First-principles data

- a shorted capacitor of tetragonal (P4mm) PbTiO3 (001) between Pt(001) electrodes, 17 cation planes thick, ending in TiO2, fcc Pt strained to fit the film, abrupt single-domain model, with Nb in place of all the outermost cations at its top interface, polarized away from the top interface, planes counted from the interface that the polarization points away from: r²SCAN+rVV10 (remark: not checked against measurements) local cation–anion polar displacement normal to the interface at cation plane 1 0.08 Å, local cation–anion polar displacement normal to the interface at cation plane 2 0.53 Å, local cation–anion polar displacement normal to the interface at cation plane 3 0.35 Å, local cation–anion polar displacement normal to the interface at cation plane 4 0.49 Å, local cation–anion polar displacement normal to the interface at cation plane 5 0.35 Å, local cation–anion polar displacement normal to the interface at cation plane 6 0.49 Å
- a shorted capacitor of tetragonal (P4mm) BaTiO3 (001) between SrO-ended SrRuO3(001) electrodes, 17 cation planes thick, ending in TiO2, cubic perovskite SrRuO3 strained to fit the film, abrupt single-domain model, with Zr in place of all the outermost cations at its top interface, polarized toward the top interface, planes counted from the interface that the polarization points away from: r²SCAN+rVV10 (remark: not checked against measurements) local cation–anion polar displacement normal to the interface at cation plane 1 0.12 Å, local cation–anion polar displacement normal to the interface at cation plane 2 0.10 Å, local cation–anion polar displacement normal to the interface at cation plane 3 0.11 Å, local cation–anion polar displacement normal to the interface at cation plane 4 0.10 Å, local cation–anion polar displacement normal to the interface at cation plane 5 0.12 Å, local cation–anion polar displacement normal to the interface at cation plane 6 0.10 Å